## AlInAg2Se4 (#82)
revTPSS results
remark: doubtful: it includes the strain energy of another functional's geometry
formation energy: -0.44 eV atom⁻¹